{"formula": "c-Si", "case": "Au on a lattice site paired with C on a lattice site (Au_Si–C_Si), charge state 0, Cs symmetry, close to C3v", "xc": "HSE06 at r2SCAN's lattice", "C–Si separation averaged over 3 neighbours of the defect's carbon atom (64-site supercell, single-k-point sampling) [Å]": 1.944}